| Crystal | Space group | Case | experiment | Functional | Formation enthalpy [eV per atom] |
|---|---|---|---|---|---|
| Na₅InTe₃ | Pnma | - | - | r²SCAN+rVV10 | -0.9 |
| Hf₂₄In₇Ga₈B₂₄ | P321 | - | - | r2SCAN | -0.8 |
| RbTa₈B₂Te₈ | Cm | - | - | r2SCAN | -0.6 |
| ScMo₃ | P4/nmm | - | - | PBEsol | 0.0 |
| Ti2AgCd | P4mm | - | - | r2SCAN | -0.1 |
| NbGaGe | Fdd2 | - | - | r2SCAN | -0.3 |
| Ni₉Rh₂O₁₃ | C2/m | - | - | r2SCAN | -1.0 |
| CrSi2P4 | R3m | - | - | r2SCAN | -0.2 |
| PtIn₂O₄ | P2₁/c | - | - | r²SCAN+rVV10 | -1.4 |
| Sr3ONF | Imm2 | - | - | HSE06 | -2.2 |
| Nb₁₃Co₁₁Ge₁₂ | Pm | - | - | r2SCAN | -0.4 |
| Ir3Sb3Te8 | Cmcm | - | - | r2SCAN | -0.2 |
| Rb₂AgTbCl₆ | P2₁/c | spin-unpolarized | - | r²SCAN+rVV10 | -2.2 |
| NaMo2O5 | P-1 | - | - | r2SCAN | -2.0 |
| Cs₂KLi₂SiSe₂ | P4̄2m | - | - | r²SCAN+rVV10 | -1.1 |
| rock salt HfN | - | - | formation enthalpy -88.2 kcal/mol (B1, 298 K) | PBEsol | -1.9 |